Compound  Symmetry  System  Functional  Calculated E$_{g}$ [eV]  expt.
PdPt5Ag2  Immm  +1.6% uniaxial strain along [001]  rMS-RPBEl  0.00  -
tantalum monoboride  Cmcm  -  HSEsol  0.00  band gap 0 eV (a metal, no gap)